Q: What does r2SCAN+rVV10 give for (001)-oriented polar orthorhombic Hf0.5Zr0.5O2 (space group Pca2_1) between short-circuited (111)-oriented molybdenum electrodes (8 cation planes thick, ordered alloy, bcc Mo strained to fit the film, abrupt single-domain model, polarization counted from cubic fluorite, planes counted from the interface that the polarization points away from) (remark: not checked against measurements; the electrode is strained by up to 6.3%; an electrode reconstructed)?
A: The density of states at the Fermi level in cation plane 1 is 0.065 per eV per cation, the density of states at the Fermi level in cation plane 2 is 0.0032 per eV per cation, the density of states at the Fermi level in cation plane 3 is 0.00018 per eV per cation, the density of states at the Fermi level in cation plane 4 is 1.9e-05 per eV per cation, the density of states at the Fermi level in cation plane 5 is 5.3e-05 per eV per cation and the density of states at the Fermi level in cation plane 6 is 0.00084 per eV per cation.

Task: estimate the r2SCAN+rVV10 result for a short-circuited NbN(111)/Hf0.5Zr0.5O2(001)/NbN(111) capacitor with a polar Pca2_1 film and N-terminated electrodes (8 cation planes thick, ordered alloy, rock-salt NbN strained to fit the film, abrupt single-domain model, polarization counted from cubic fluorite, planes counted from the interface that the polarization points away from) (remark: not checked against measurements; an electrode reconstructed).
Answer: density of states at the Fermi level in cation plane 1 0.0023 per eV per cation, density of states at the Fermi level in cation plane 2 9.2e-05 per eV per cation, density of states at the Fermi level in cation plane 3 6.1e-06 per eV per cation, density of states at the Fermi level in cation plane 4 1.7e-06 per eV per cation, density of states at the Fermi level in cation plane 5 1.4e-05 per eV per cation and density of states at the Fermi level in cation plane 6 0.00015 per eV per cation

Task: estimate the r2SCAN+rVV10 result for a wurtzite Al0.67Sc0.33N(0001) film sandwiched between Nb-terminated NbN(111) electrodes under short-circuit conditions (monodomain layer 8 cation planes thick, lower-fraction cation ordered into zigzag chains, abrupt junctions, B1-phase NbN strained to be commensurate with the layer, plane index rising toward the interface P points to) (remark: not checked against measurements; the electrode is strained by up to 5.0%).
Answer: density of states at the Fermi level in cation plane 1 0.044 per eV per cation, density of states at the Fermi level in cation plane 2 0.0035 per eV per cation, density of states at the Fermi level in cation plane 3 0.00044 per eV per cation, density of states at the Fermi level in cation plane 4 9.9e-05 per eV per cation, density of states at the Fermi level in cation plane 5 0.00029 per eV per cation and density of states at the Fermi level in cation plane 6 0.0020 per eV per cation

Q: What does r2SCAN+rVV10 give for a short-circuited ZrB2(0001)/Hf0.5Zr0.5O2(001)/ZrB2(0001) capacitor with a polar Pca2_1 film and B-terminated electrodes (8 cation planes thick, ordered alloy, AlB2-type ZrB2 strained to fit the film, abrupt single-domain model, polarization counted from cubic fluorite, planes counted from the interface that the polarization points away from) (remark: not checked against measurements)?
A: The density of states at the Fermi level in cation plane 1 is 0.048 per eV per cation, the density of states at the Fermi level in cation plane 2 is 0.0016 per eV per cation, the density of states at the Fermi level in cation plane 3 is 8.6e-05 per eV per cation, the density of states at the Fermi level in cation plane 4 is 1e-05 per eV per cation, the density of states at the Fermi level in cation plane 5 is 1.4e-05 per eV per cation and the density of states at the Fermi level in cation plane 6 is 0.00017 per eV per cation.

Q: What does r2SCAN+rVV10 give for a Pca2_1 Hf0.5Zr0.5O2(001) ferroelectric capacitor with IrAl(110) top and bottom electrodes in short circuit (8 cation planes thick, ordered alloy, CsCl-type IrAl strained to fit the film, abrupt single-domain model, polarization counted from cubic fluorite, polarized from bottom to top, with one O moved from the film's outermost layer into the electrode at the bottom interface, one per 79 Å², neutral cell, planes counted from the interface that the polarization points away from) (remark: not checked against measurements)?
A: The density of states at the Fermi level in cation plane 1 is 0.058 per eV per cation, the density of states at the Fermi level in cation plane 2 is 0.0024 per eV per cation, the density of states at the Fermi level in cation plane 3 is 0.00017 per eV per cation, the density of states at the Fermi level in cation plane 4 is 1e-05 per eV per cation, the density of states at the Fermi level in cation plane 5 is 1.8e-05 per eV per cation and the density of states at the Fermi level in cation plane 6 is 0.00025 per eV per cation.

Q: What does r2SCAN+rVV10 give for (001)-oriented polar orthorhombic Hf0.5Zr0.5O2 (space group Pca2_1) between short-circuited (111)-oriented iridium electrodes (thickness: 8 cation planes, alloy: ordered, electrodes: fcc Ir strained to the film, model: abrupt single-domain, P reference: cubic fluorite, plane numbering: along P) (remark: not checked against measurements; the electrode is strained by up to 6.7%)?
A: The density of states at the Fermi level in cation plane 1 is 0.042 per eV per cation, the density of states at the Fermi level in cation plane 2 is 0.0023 per eV per cation, the density of states at the Fermi level in cation plane 3 is 0.00020 per eV per cation, the density of states at the Fermi level in cation plane 4 is 1.4e-05 per eV per cation, the density of states at the Fermi level in cation plane 5 is 3.3e-05 per eV per cation and the density of states at the Fermi level in cation plane 6 is 0.00038 per eV per cation.

Task: estimate the r2SCAN+rVV10 result for a shorted capacitor of tetragonal (P4mm) KNbO3 (001) between Pd(001) electrodes (16 cation planes thick, ending in NbO2 below and KO above, fcc Pd strained to fit the film, abrupt single-domain model, polarized toward the top interface, reached by spontaneous reversal from the opposite polarity, planes counted from the interface that the polarization points away from) (remark: not checked against measurements).
Answer: density of states at the Fermi level in cation plane 1 0.079 per eV per cation, density of states at the Fermi level in cation plane 2 0.0053 per eV per cation, density of states at the Fermi level in cation plane 3 0.0062 per eV per cation, density of states at the Fermi level in cation plane 4 0.00011 per eV per cation, density of states at the Fermi level in cation plane 5 0.00038 per eV per cation and density of states at the Fermi level in cation plane 6 3.9e-06 per eV per cation

Q: What does r2SCAN+rVV10 give for (111)-oriented polar orthorhombic HfO2 (space group Pca2_1) between short-circuited (0001)-oriented ruthenium electrodes (6 cation planes thick, hcp Ru strained to fit the film, abrupt single-domain model, polarization counted from cubic fluorite, polarized from bottom to top, with one O vacancy in the outermost layer at the bottom interface, one per 45 Å², neutral cell, planes counted from the interface that the polarization points away from) (remark: not checked against measurements)?
A: The density of states at the Fermi level in cation plane 1 is 0.13 per eV per cation, the density of states at the Fermi level in cation plane 2 is 0.0070 per eV per cation, the density of states at the Fermi level in cation plane 3 is 0.00032 per eV per cation, the density of states at the Fermi level in cation plane 4 is 0.00035 per eV per cation, the density of states at the Fermi level in cation plane 5 is 0.0065 per eV per cation and the density of states at the Fermi level in cation plane 6 is 0.14 per eV per cation.

Task: estimate the r2SCAN+rVV10 result for a short-circuited TiN(111)/HfO2(001)/TiN(111) capacitor with a polar Pca2_1 film and Ti-terminated electrodes (t = 6 cation layers, B1 TiN strain-matched to the film, abrupt monodomain model, P = 0 for cubic fluorite, P pointing from the first layer to the last) (remark: not checked against measurements).
Answer: density of states at the Fermi level in cation plane 1 0.22 per eV per cation, density of states at the Fermi level in cation plane 2 0.010 per eV per cation, density of states at the Fermi level in cation plane 3 0.0013 per eV per cation, density of states at the Fermi level in cation plane 4 0.0016 per eV per cation, density of states at the Fermi level in cation plane 5 0.019 per eV per cation and density of states at the Fermi level in cation plane 6 0.29 per eV per cation

Task: estimate the r2SCAN+rVV10 result for a wurtzite Al0.67Sc0.33N(0001) film sandwiched between Rh-terminated RhAl(001) electrodes under short-circuit conditions (8 cation planes thick, ordered alloy with zigzag chains of the rarer cation, CsCl-type RhAl strained to fit the film, abrupt single-domain model, planes counted from the interface that the polarization points away from) (remark: not checked against measurements; the electrode is strained by up to 5.3%).
Answer: density of states at the Fermi level in cation plane 1 0.033 per eV per cation, density of states at the Fermi level in cation plane 2 0.0046 per eV per cation, density of states at the Fermi level in cation plane 3 0.00055 per eV per cation, density of states at the Fermi level in cation plane 4 0.00016 per eV per cation, density of states at the Fermi level in cation plane 5 0.00049 per eV per cation and density of states at the Fermi level in cation plane 6 0.0028 per eV per cation

Q: What does r2SCAN+rVV10 give for a tetragonal BaTiO3(001) film (space group P4mm) between two short-circuited RuO2-terminated SrRuO3(001) electrodes (13 cation planes thick, ending in BaO, cubic perovskite SrRuO3 strained to fit the film, abrupt single-domain model, planes counted from the interface that the polarization points away from) (remark: not checked against measurements)?
A: The density of states at the Fermi level in cation plane 1 is 0.024 per eV per cation, the density of states at the Fermi level in cation plane 2 is 0.030 per eV per cation, the density of states at the Fermi level in cation plane 3 is 0.00094 per eV per cation, the density of states at the Fermi level in cation plane 4 is 0.0015 per eV per cation, the density of states at the Fermi level in cation plane 5 is 2.3e-05 per eV per cation and the density of states at the Fermi level in cation plane 6 is 5.3e-05 per eV per cation.

Task: estimate the r2SCAN+rVV10 result for a shorted capacitor of polar (Pca21) Hf0.5Zr0.5O2 (001) on Ti-ended TiN(111) and under W(110) (8 cation planes thick, ordered alloy, rock-salt TiN and bcc W strained to fit the film, abrupt single-domain model, polarization counted from cubic fluorite, polarized away from the top interface, planes counted from the interface that the polarization points away from) (remark: not checked against measurements; the film became distorted at an interface).
Answer: density of states at the Fermi level in cation plane 1 0.12 per eV per cation, density of states at the Fermi level in cation plane 2 0.0076 per eV per cation, density of states at the Fermi level in cation plane 3 0.00051 per eV per cation, density of states at the Fermi level in cation plane 4 0.00010 per eV per cation, density of states at the Fermi level in cation plane 5 0.00056 per eV per cation and density of states at the Fermi level in cation plane 6 0.0088 per eV per cation

Q: What does r2SCAN+rVV10 give for a shorted capacitor of tetragonal (P4mm) KNbO3 (001) between Al(001) electrodes (17 cation planes thick, ending in NbO2, fcc Al strained to fit the film, abrupt single-domain model, planes counted from the interface that the polarization points away from) (remark: not checked against measurements)?
A: The density of states at the Fermi level in cation plane 1 is 0.33 per eV per cation, the density of states at the Fermi level in cation plane 2 is 0.0060 per eV per cation, the density of states at the Fermi level in cation plane 3 is 0.47 per eV per cation, the density of states at the Fermi level in cation plane 4 is 0.0048 per eV per cation, the density of states at the Fermi level in cation plane 5 is 0.25 per eV per cation and the density of states at the Fermi level in cation plane 6 is 0.0031 per eV per cation.

Task: estimate the r2SCAN+rVV10 result for (001)-oriented polar orthorhombic Hf0.5Zr0.5O2 (space group Pca2_1) between short-circuited (110)-oriented tungsten electrodes (8 cation planes thick, ordered alloy, bcc W strained to fit the film, abrupt single-domain model, polarization counted from cubic fluorite, with Al in place of all the outermost cations and 1/2 O removed for each outermost cation at its top interface, polarized away from the top interface, planes counted from the interface that the polarization points away from) (remark: not checked against measurements).
Answer: density of states at the Fermi level in cation plane 1 0.013 per eV per cation, density of states at the Fermi level in cation plane 2 0.0052 per eV per cation, density of states at the Fermi level in cation plane 3 0.00040 per eV per cation, density of states at the Fermi level in cation plane 4 3.2e-05 per eV per cation, density of states at the Fermi level in cation plane 5 5.3e-05 per eV per cation and density of states at the Fermi level in cation plane 6 0.00066 per eV per cation

Q: What does r2SCAN+rVV10 give for a shorted TiN/PbTiO3/TiN ferroelectric capacitor (tetragonal P4mm film, all layers (001)-oriented) (16 cation planes thick, ending in TiO2 below and PbO above, rock-salt TiN strained to fit the film, abrupt single-domain model, polarized away from the top interface, planes counted from the interface that the polarization points away from) (remark: not checked against measurements; the electrode is strained by up to 8.1%)?
A: The density of states at the Fermi level in cation plane 1 is 0.10 per eV per cation, the density of states at the Fermi level in cation plane 2 is 0.58 per eV per cation, the density of states at the Fermi level in cation plane 3 is 0.0094 per eV per cation, the density of states at the Fermi level in cation plane 4 is 0.39 per eV per cation, the density of states at the Fermi level in cation plane 5 is 0.0040 per eV per cation and the density of states at the Fermi level in cation plane 6 is 0.33 per eV per cation.

Q: What does r2SCAN+rVV10 give for a tetragonal PbZr0.5Ti0.5O3(001) film (space group P4mm) between two short-circuited NbO2-terminated SrNbO3(001) electrodes (17 cation planes thick, ending in PbO, ordered alloy, cubic perovskite SrNbO3 strained to fit the film, abrupt single-domain model, planes counted from the interface that the polarization points away from) (remark: not checked against measurements)?
A: The density of states at the Fermi level in cation plane 1 is 0.0060 per eV per cation, the density of states at the Fermi level in cation plane 2 is 0.066 per eV per cation, the density of states at the Fermi level in cation plane 3 is 0.0025 per eV per cation, the density of states at the Fermi level in cation plane 4 is 0.068 per eV per cation, the density of states at the Fermi level in cation plane 5 is 0.0032 per eV per cation and the density of states at the Fermi level in cation plane 6 is 0.099 per eV per cation.

Task: estimate the r2SCAN+rVV10 result for a shorted capacitor of wurtzite Al0.67Sc0.33N (0001) between Ir-ended IrAl(001) electrodes (8 cation planes thick, ordered alloy with zigzag chains of the rarer cation, CsCl-type IrAl strained to fit the film, abrupt single-domain model, planes counted from the interface that the polarization points away from) (remark: not checked against measurements; the electrode is strained by up to 5.7%).
Answer: density of states at the Fermi level in cation plane 1 0.023 per eV per cation, density of states at the Fermi level in cation plane 2 0.0023 per eV per cation, density of states at the Fermi level in cation plane 3 0.00026 per eV per cation, density of states at the Fermi level in cation plane 4 9.5e-05 per eV per cation, density of states at the Fermi level in cation plane 5 0.00034 per eV per cation and density of states at the Fermi level in cation plane 6 0.0024 per eV per cation

Q: What does r2SCAN+rVV10 give for a shorted capacitor of tetragonal (P4mm) PbTiO3 (001) between Pd(001) electrodes (16 cation planes thick, ending in TiO2 below and PbO above, fcc Pd strained to fit the film, abrupt single-domain model, polarized away from the top interface, planes counted from the interface that the polarization points away from) (remark: not checked against measurements)?
A: The density of states at the Fermi level in cation plane 1 is 0.19 per eV per cation, the density of states at the Fermi level in cation plane 2 is 0.063 per eV per cation, the density of states at the Fermi level in cation plane 3 is 0.015 per eV per cation, the density of states at the Fermi level in cation plane 4 is 0.0054 per eV per cation, the density of states at the Fermi level in cation plane 5 is 0.00064 per eV per cation and the density of states at the Fermi level in cation plane 6 is 0.00032 per eV per cation.

Task: estimate the r2SCAN+rVV10 result for the Pd(111)/wz-ZnO(0001)/Pd(111) heterostructure under short-circuit conditions (8-cation-layer monodomain film, abrupt interfaces, face-centered cubic palladium strained to match, polarization pointing from the first layer to the last) (remark: not checked against measurements).
Answer: density of states at the Fermi level in cation plane 1 0.051 per eV per cation, density of states at the Fermi level in cation plane 2 0.0049 per eV per cation, density of states at the Fermi level in cation plane 3 0.00068 per eV per cation, density of states at the Fermi level in cation plane 4 0.00023 per eV per cation, density of states at the Fermi level in cation plane 5 0.00053 per eV per cation and density of states at the Fermi level in cation plane 6 0.0025 per eV per cation

Q: What does r2SCAN+rVV10 give for a short-circuited MIM structure (insulator: wurtzite AlN(0001), electrodes: NiSi2(110)) (8 cation planes thick, fluorite-type NiSi2 strained to fit the film, abrupt single-domain model, planes counted from the interface that the polarization points away from) (remark: not checked against measurements; an electrode reconstructed)?
A: The density of states at the Fermi level in cation plane 1 is 0.0055 per eV per cation, the density of states at the Fermi level in cation plane 2 is 0.00059 per eV per cation, the density of states at the Fermi level in cation plane 3 is 5.6e-05 per eV per cation, the density of states at the Fermi level in cation plane 4 is 8.8e-06 per eV per cation, the density of states at the Fermi level in cation plane 5 is 3.7e-05 per eV per cation and the density of states at the Fermi level in cation plane 6 is 0.00030 per eV per cation.

Task: estimate the r2SCAN+rVV10 result for a shorted capacitor of polar (Pca21) ZrO2 (001) between W(110) electrodes (4 cation planes thick, bcc W strained to fit the film, abrupt single-domain model, polarization counted from cubic fluorite, planes counted from the interface that the polarization points away from) (remark: not checked against measurements).
Answer: density of states at the Fermi level in cation plane 1 0.087 per eV per cation, density of states at the Fermi level in cation plane 2 0.0060 per eV per cation, density of states at the Fermi level in cation plane 3 0.0083 per eV per cation and density of states at the Fermi level in cation plane 4 0.19 per eV per cation

Task: estimate the r2SCAN+rVV10 result for (111)-oriented polar orthorhombic Hf0.5Zr0.5O2 (space group Pca2_1) between short-circuited (0001)-oriented ruthenium electrodes (6 cation planes thick, ordered alloy, hcp Ru strained to fit the film, abrupt single-domain model, polarization counted from cubic fluorite, with Y in place of all the outermost cations and 1/2 O removed for each outermost cation at its top interface, polarized toward the top interface, planes counted from the interface that the polarization points away from) (remark: not checked against measurements).
Answer: density of states at the Fermi level in cation plane 1 0.088 per eV per cation, density of states at the Fermi level in cation plane 2 0.0052 per eV per cation, density of states at the Fermi level in cation plane 3 0.00025 per eV per cation, density of states at the Fermi level in cation plane 4 0.00017 per eV per cation, density of states at the Fermi level in cation plane 5 0.0029 per eV per cation and density of states at the Fermi level in cation plane 6 0.095 per eV per cation

Task: estimate the r2SCAN+rVV10 result for a shorted capacitor of wurtzite Al0.75Sc0.25N (0001) between Zr-ended ZrB2(0001) electrodes (8 cation planes thick, ordered alloy with zigzag chains of the rarer cation, AlB2-type ZrB2 strained to fit the film, abrupt single-domain model, planes counted from the interface that the polarization points away from) (remark: not checked against measurements).
Answer: density of states at the Fermi level in cation plane 1 0.056 per eV per cation, density of states at the Fermi level in cation plane 2 0.0070 per eV per cation, density of states at the Fermi level in cation plane 3 0.0015 per eV per cation, density of states at the Fermi level in cation plane 4 0.00019 per eV per cation, density of states at the Fermi level in cation plane 5 0.00011 per eV per cation and density of states at the Fermi level in cation plane 6 0.00081 per eV per cation

Task: estimate the r2SCAN+rVV10 result for a BaTiO3(001) thin-film capacitor (polar tetragonal P4mm phase) with Ni-terminated NiAl(001) electrodes at zero bias (short circuit) (16 cation planes thick, ending in TiO2 below and BaO above, CsCl-type NiAl strained to fit the film, abrupt single-domain model, polarized toward the top interface, planes counted from the interface that the polarization points away from) (remark: not checked against measurements).
Answer: density of states at the Fermi level in cation plane 1 0.23 per eV per cation, density of states at the Fermi level in cation plane 2 0.0053 per eV per cation, density of states at the Fermi level in cation plane 3 0.015 per eV per cation, density of states at the Fermi level in cation plane 4 0.00022 per eV per cation, density of states at the Fermi level in cation plane 5 0.00088 per eV per cation and density of states at the Fermi level in cation plane 6 9.7e-06 per eV per cation